S vacancy in the near-interface region of amorphous HfO<sub>2</sub> on a single WS<sub>2</sub> layer, 1.5 Å deep in single-layer WS<sub>2</sub> (interface 1), W-coordinated site, CN = 3 / HSE06+D3(BJ) (remark: one site in one model; this method missed its lab check) / vertical level above valence band of monolayer WS2 (charge 0 to -1) 1.77 eV / relaxation energy after the vertical transition (charge 0 to -1) 0.24 eV / vertical level above valence band of monolayer WS2 (charge -1 to 0) 1.30 eV / relaxation energy after the vertical transition (charge -1 to 0) 0.23 eV / mass-weighted displacement ΔQ between the charge states (0/-1) 2.4 amu^½ Å